Compound & Case & Functional & Remark & Result \\
\hline
aqueous H₂O₂ with HCl oxidizing the Ge-Ge bond of the germanium model cluster GeH₂(OH)-GeH₃ & nonconcerted oxidation, 3 additional explicit H₂O, 1 M preformed etchant complex & r²SCAN-D4/SMD//B3LYP-D4 & this method missed its lab check; ωB97M-V's barriers for Ge and SiGe are far above those from measured etch rates & maximum Gibbs energy rise from the reactants or any on- or off-path minimum to a later transition state at 25 °C 68.1 kJ/mol; log10 k (Eyring, per bond, k in s⁻¹, 25 °C, 1 M preassociated etchant) 0.9 \\
aqueous cleavage of the Si-N bond of SiF₃-N(SiH₃)₂ (a cluster model of silicon nitride) by acetic acid & with 3 extra explicit water molecules and 1 M etchant, via an associative route other than the lowest route identified & ωB97M-V/C-PCM//B3LYP-D4 & this method missed its lab check; rough, as a constrained structure stands in for a saddle; ωB97M-V's Si-N barriers are far below those from measured etch rates & Gibbs free energy of activation ΔG‡ at 25 °C for the greatest climb from the reactants or any previously reached minimum 55.7 kJ/mol \\
MoO₂(OH)–OMoO₂OH + H2O (aqueous Mo–O cleavage, MoO₃ cluster model) & neat H₂O, hydrolytic route, 4 added explicit H₂O & ωB97M-V/C-PCM//B3LYP-D4 & this method missed its lab check; the metal has fewer neighbors than in many solids, so may react far more easily than its film; the metal may hold too few waters; ωB97M-V's barriers on metals are below measured ones; forms with a further bridge, which can be much lower, were left out & Gibbs free energy of activation ΔG‡ at 25 °C for the greatest climb from the reactants or any previously reached minimum 34.4 kJ/mol; log₁₀(k_TST/s⁻¹) per bond (pure H₂O, 25 °C) 6.8 \\
H₃O⁺-mediated Si–N bond hydrolysis in SiF₃–N(CH₃)SiH₃ (SiCN cluster model) in aqueous solution & 3 extra explicit H2O, [etchant] = 1 M, associative pathway & ωB97M-V/C-PCM//B3LYP-D4 & this method missed its lab check; ωB97M-V's Si-N barriers are far below those from measured etch rates & Gibbs free energy of activation ΔG‡ at 25 °C for the greatest climb from the reactants or any previously reached minimum 74.0 kJ/mol; base-10 logarithm of the per-bond Eyring rate in s⁻¹ at 25 °C and an etchant concentration of 1 mol L⁻¹ -0.2 \\
Si-Si bond scission of SiH₃-SiH₃ by water in aqueous solution (silicon cluster model) & direct mechanism in pure water, no adduct, 2 extra explicit H2O, alternative to the lowest-energy path found & ωB97M-V/C-PCM//B3LYP-D4 & this method missed its lab check & Gibbs free energy of activation ΔG‡ at 25 °C for the greatest climb from the reactants or any previously reached minimum 166.5 kJ/mol \\
H2C2O4-mediated scission of the Zr–O bond of the ZrO₂ cluster model Zr(OH)₃-OZr(OH)₃ in water & 3 additional explicit H₂O, etchant at 1 mol L⁻¹, path starting with binding of the new group at the metal center & r²SCAN-D4/SMD//B3LYP-D4 & this method missed its lab check; the metal has fewer neighbors than in many solids, so may react far more easily than its film; the metal may hold too few waters; ωB97M-V's barriers on metals are below measured ones; forms with a further bridge, which can be much lower, were left out & maximum Gibbs energy rise from the reactants or any on- or off-path minimum to a later transition state at 25 °C 47.3 kJ/mol; base-10 logarithm of the per-bond Eyring rate in s⁻¹ at 25 °C and an etchant concentration of 1 mol L⁻¹ 4.5 \\
combined attack of HF(aq) and H₃O⁺(aq) that cleaves the Si–N bond in silicon nitride modeled as the cluster Si(OH)₃-NHSi(NH₂)₃ & microsolvated by 3 additional H2O, c(preassociated etchant) = 1 mol/L, competing associative path, not the lowest path found & LC-ωPBE-D3(BJ)/SMD//B3LYP-D4 & this method missed its lab check; ωB97M-V's Si-N barriers are far below those from measured etch rates & Gibbs free energy of activation ΔG‡ at 25 °C for the greatest climb from the reactants or any previously reached minimum 52.7 kJ/mol \\
aqueous etching reaction in which HF acts with H₃PO₄ to split the Si–N bond of Si(OH)₂F-NHSiH₃ (a model cluster for Si3N4) & 3 extra explicit H2O, [preassociated etchant] = 1 M, associative mechanism & PBE0-D3(BJ)/SMD//B3LYP-D4 & this method missed its lab check; ωB97M-V's Si-N barriers are far below those from measured etch rates & Gibbs free energy of activation ΔG‡ at 25 °C for the greatest climb from the reactants or any previously reached minimum 48.9 kJ/mol; log10 k (Eyring, per bond, k in s⁻¹, 25 °C, 1 M preassociated etchant) 4.2 \\
wet-chemical oxidation of the Si-H bond in a Si(GeH₃)F₂-H cluster representing SiGe by aqueous HO₂⁻ & 1 M etchant, +3 explicit H2O, multi-step oxidation & LC-ωPBE-D3(BJ)/SMD//B3LYP-D4 & this method missed its lab check & maximum Gibbs energy rise from the reactants or any on- or off-path minimum to a later transition state at 25 °C 98.4 kJ/mol; base-10 logarithm of the per-bond Eyring rate in s⁻¹ at 25 °C and an etchant concentration of 1 mol L⁻¹ -4.5 \\
wet chemical oxidation of the Si-Si bond in silicon (cluster model SiF₃-SiH₃) by aqueous ClO⁻ & 1 M etchant, +3 explicit H2O, multi-step oxidation & r²SCAN-D4/SMD//B3LYP-D4 & this method missed its lab check; another saddle is lower in this method; only the oxidant's O transfer was searched, and its Cl transfer may be much faster & Gibbs free energy of activation ΔG‡ at 25 °C for the greatest climb from the reactants or any previously reached minimum 45.5 kJ/mol; base-10 logarithm of the per-bond Eyring rate in s⁻¹ at 25 °C and an etchant concentration of 1 mol L⁻¹ 4.8 \\
Si-Si bond oxidation of SiH(OSiH₃)(SiH₃)-SiH₃ (cluster model of silicon's native oxide) by H₂O₂ with NH₃ in aqueous solution & nonconcerted oxidation, 3 additional explicit H₂O, 1 M preformed etchant complex & PBE0-D3(BJ)/SMD//B3LYP-D4 & this method missed its lab check & Gibbs free energy of activation ΔG‡ at 25 °C for the greatest climb from the reactants or any previously reached minimum 40.1 kJ/mol; log10 k (Eyring, per bond, k in s⁻¹, 25 °C, 1 M preassociated etchant) 5.8 \\
the aqueous cleavage of the Si-Br bond of SiH(SiH3)2-Br (a cluster model of silicon after a halogen's etch) by water (helped by HF) & 3 further explicit waters, etchant at 1 mol/L, associative path & PBE0-D3(BJ)/SMD//B3LYP-D4 & this method missed its lab check; counts from a minimum that may not be reached; rough, as its top isn't a saddle & maximum Gibbs energy rise from the reactants or any on- or off-path minimum to a later transition state at 25 °C 34.7 kJ/mol \\